Simulation summary

## In<sub>2</sub>GaAs<sub>3</sub> in I-4m2
GGA-PBEsol results
computed band gap E<sub>g</sub>: 0.00 eV

## rhombohedral BiFeO<sub>3</sub>, Sn incorporated on the Bi sublattice (Sn<sub>Bi</sub>), 1 out of 6
revPBE results
remark: doubtful
total spin moment per cell: 0.013 μ_B
largest local spin magnetic moment μ<sub>spin</sub>: 3.759 μ_B

## W<sub>4</sub>S<sub>5</sub>Se<sub>3</sub> in Pm, neutral W monovacancy (V<sub>W</sub>) (site 2 of 4), supercell of 24 atoms
PBE+D3(BJ) results
computed occupied-unoccupied gap: 0.000 eV

## calcite-type CrBO<sub>3</sub>, H incorporated on the O sublattice (H<sub>O</sub>), 1 out of 24
r²SCAN results
total spin moment per cell: 25 μ_B
largest local spin magnetic moment μ<sub>spin</sub>: 3.317 μ_B

## Ti<sub>3</sub>MoSi<sub>2</sub>C<sub>6</sub>(100) surface in C2, 9.7 Å slab
r²SCAN results
work function: 3.90 eV

## MoP, (10-10) thin film, thickness t ≈ 14 Å
r²SCAN results
density of states within about 0.2 eV of the Fermi energy: 0.472 states/eV per atom

## ZrTiC<sub>2</sub>(11-20) surface in R-3m, 8.0 Å slab
GGA-PBEsol results
mean nearest-neighbour distance: 2.141 Å
extent of the slab's atomic coordinates along the surface normal: 6.298 Å
separation of the closest pair of atoms: 2.039 Å

## Al5P3As2 in Imm2
vdW-DF-cx results
remark: doubtful
electron band mass: 0.34 mₑ

## 2H-WSSe, atomically thin sheet, 3L
r2SCAN+rVV10 results
remark: doubtful
electron affinity (EA): 5.44 eV

## Fe<sub>2</sub>Co<sub>3</sub>(001) surface in I4/mmm, 14.2 Å slab
MEAM (force field) results
surface energy γ: 2.74 J m-2

## Fe<sub>2</sub>CoAu in Pmmm
PET-OMat-S (machine-learned potential) results
remark: without LO-TO splitting
top zone-centre optical mode: 251 cm⁻¹

## CuAu-ordered AlGaN<sub>2</sub>
PET-OMat-S (machine-learned potential) results
ΔH<sub>mix</sub> relative to GaN (F-43m) and AlN (F-43m): 1.530 meV atom⁻¹

## rutile HfO2 in P42/mnm, (001) surface, 6.4 Å film
r²SCAN results
electron affinity (EA): 1.90 eV
observed: HfO2 (phase not stated): electron affinity 2.7 eV

## Zn2SSe in R3m, (11-20) surface, 5.8 Å film
PW91 results
electron affinity (EA): 3.65 eV

## La<sub>2</sub>GeI<sub>2</sub> in C2/m
PBE+D3(BJ) results
computed band gap E<sub>g</sub>: 0.32 eV

## FeB-type TiSi(001) surface in Pnma, 7.5 Å slab
AM05 results
work function: 3.76 eV